| compound | symmetry | system | theory | remark | result |
|---|---|---|---|---|---|
| Fe$_{4}$CoNi$_{15}$ | P4/mmm | Mn incorporated on the Fe sublattice (site 2 of 2), with 25% manganese | LDA | - | density of states within about 0.4 eV of the Fermi level 1.121 states/eV per atom; spin polarisation near the Fermi level -44.16 %; net spin moment of the cell 21.91 μB; largest spin moment on one atom 3.127 μB |
| NiZn6 | Cmcm | - | LDA | - | density of states within about 0.4 eV of the Fermi level 0.271 states/eV per atom |
| Rh$_{2}$NiZn$_{4}$ | I4/mmm | - | r²SCAN | - | density of states within about 0.4 eV of the Fermi level 0.234 states/eV per atom |
| Ba3Au2Zn2P4 | P-3m1 | neutral Au vacancy, 33-atom cell | HSE | - | density of states within about 0.4 eV of the Fermi level 0.078 states/eV per atom |
| Y$_{2}$Pt$_{3}$Pd$_{3}$ | Pmmm | Ag incorporated on the Pt sublattice (site 3 of 3), sublattice concentration 1/12 | rev-vdW-DF2 | - | density of states within about 0.4 eV of the Fermi level 0.603 states/eV per atom |
| beta-Ta$_{2}$N | - | - | LDA | - | density of states within about 0.4 eV of the Fermi level 0.385 states/eV per atom |
| Ca$_{3}$Pd$_{8}$Au | Cm | neutral Ca vacancy (next to 3 Au, 1 Ca and 12 Pd), periodic cell with 36 atoms | GGA-PBEsol | - | density of states within about 0.4 eV of the Fermi level 0.577 states/eV per atom |
| hexagonal Sb2Te | P-3m1 | Rh substituting for Sb (site 1 of 3), 1 in 24 | rVV10 | - | density of states within about 0.4 eV of the Fermi level 0.324 states/eV per atom |
| MgMoPd$_{6}$ | P4/mmm | Li incorporated on the Pd sublattice (next to 4 Mo and 8 Pd), sublattice concentration 1/24 | BEEF-vdW | - | density of states within about 0.4 eV of the Fermi level 0.599 states/eV per atom |
| ordered HfAl$_{0.5}$Ga$_{2.5}$ | Cmmm | - | HSEsol | - | density of states within about 0.4 eV of the Fermi level 0.232 states/eV per atom |
| Mg$_{3}$Y$_{3}$Cu$_{2}$Ga | P31m | neutral Cu vacancy, periodic cell with 27 atoms | r²SCAN | - | density of states within about 0.4 eV of the Fermi level 0.674 states/eV per atom |
| BaLaFeO$_{4}$ | I4mm | - | r²SCAN | - | density of states within about 0.4 eV of the Fermi level 0.189 states/eV per atom; spin polarisation near the Fermi level -66.86 %; largest spin moment on one atom 3.813 μB |
| Al$_{4}$Nb$_{3}$C$_{6}$ | R$\bar{3}$m | neutral antisite Al on the Nb sublattice (site 1 of 2), periodic cell with 52 atoms | optB88-vdW | - | density of states within about 0.4 eV of the Fermi level 0.241 states/eV per atom |
| SrPdP | P213 | In substituting for Pd, 1 in 8 | GGA-PBEsol | - | density of states within about 0.4 eV of the Fermi level 0.390 states/eV per atom |
| La$_{2}$FePdO$_{6}$ | R$\bar{3}$ | Ni incorporated on the Pd sublattice, sublattice concentration 1/4 | HSE | not the ground state | density of states within about 0.4 eV of the Fermi level 0.071 states/eV per atom; spin polarisation near the Fermi level -99.96 %; net spin moment of the cell 20 μB; largest spin moment on one atom 4.055 μB |
| L10 NiCu | P4/mmm | Co incorporated on the Ni sublattice, sublattice concentration 1/16 | GGA-PBEsol | - | density of states within about 0.4 eV of the Fermi level 1.391 states/eV per atom; spin polarisation near the Fermi level -19.20 %; largest spin moment on one atom 1.683 μB |
| Ga2S2Te | - | Bi substituting for Te in a sheet, 1 in 12 | HSE | - | density of states within about 0.4 eV of the Fermi level 0.163 states/eV per atom |
| AmCl$_{3}$ | P6$_{3}$/m | - | PBEsol+SOC | doubtful | density of states within about 0.4 eV of the Fermi level 1.228 states/eV per atom |
| CuAg | Pmma | - | M11-L | - | density of states within about 0.4 eV of the Fermi level 0.276 states/eV per atom |
| BaPdSbO6 | P312 | - | GGA-PBEsol | - | density of states within about 0.4 eV of the Fermi level 0.639 states/eV per atom |
| TaWS$_{2}$Se$_{2}$ | R3m | As incorporated on the S sublattice (next to 3 W), with 25% arsenic | HSE06+D3(BJ) | - | density of states within about 0.4 eV of the Fermi level 0.454 states/eV per atom |
| Nb$_{3}$W$_{2}$Mo | P4mm | neutral antisite Mo on the Nb sublattice (next to 4 Mo and 4 W), periodic cell with 24 atoms | vdW-DF3-opt1 | - | density of states within about 0.4 eV of the Fermi level 0.612 states/eV per atom |
| V2AlC MAX phase | P63/mmc | Se substituting for C, 1 in 8 | GGA-PBEsol | - | density of states within about 0.4 eV of the Fermi level 0.626 states/eV per atom |
| ordered Zr$_{0.875}$Ti$_{0.125}$N | P4/mmm | - | OFR2 | - | density of states within about 0.4 eV of the Fermi level 0.349 states/eV per atom |